Au<sub>4</sub>Ge (P4/nbm, no. 125); r2SCAN meta-GGA; formation energy per atom: 0.08 eV per atom
BeMn4Se3Te2 (Imm2); r2SCAN meta-GGA (remark: not the ground state); formation energy per atom: -0.71 eV per atom
Hf<sub>2</sub>S<sub>3</sub>Te (P3m1, no. 156); rev-vdW-DF2; formation energy per atom: -1.59 eV per atom
La<sub>3</sub>CuSiS<sub>7</sub> (P6<sub>3</sub>, no. 173); GGA-PBEsol; formation energy per atom: -1.71 eV per atom
Pd<sub>3</sub>Ag<sub>2</sub>Sn (Cmmm, no. 65); GGA-PBEsol; formation energy per atom: -0.31 eV per atom
TaNbPdTe<sub>6</sub> (Cm, no. 8); r2SCAN meta-GGA (remark: doubtful: it includes the strain energy of another functional's geometry); formation energy per atom: -0.43 eV per atom
Ca<sub>8</sub>BiAsTe<sub>4</sub>Br<sub>2</sub> (C222, no. 21); r2SCAN meta-GGA; formation energy per atom: -1.79 eV per atom
Ge<sub>3</sub>Pb<sub>4</sub>C<sub>3</sub> (R3m, no. 160); r2SCAN meta-GGA; formation energy per atom: 0.68 eV per atom
Mg<sub>7</sub>Se<sub>5</sub>Te<sub>2</sub> (R3m, no. 160); WC (remark: doubtful: it includes the strain energy of another functional's geometry); formation energy per atom: -1.12 eV per atom
Rh<sub>2</sub>Ni<sub>3</sub> (Immm, no. 71); BEEF-vdW (remark: doubtful: it includes the strain energy of another functional's geometry); formation energy per atom: 0.08 eV per atom
stishovite (silicon(IV) oxide); SevenNet-0 (machine-learned potential); formation energy per atom: -2.65 eV per atom [measured: formation enthalpy -874.4 kJ/mol (stishovite, 298 K)]
LiGeBiS3 (P3m1); MS2; formation energy per atom: -0.59 eV per atom